## scission of TiCl₄* into TiCl₃* and Cl* on γ-TiAl(110) terminated by Al
rev-vdW-DF2 results
remark: this method missed its lab check
activation energy (E_a) relative to the adsorbed reactant state: 0.58 eV
E_TS − E(gas-phase reactant): -1.87 eV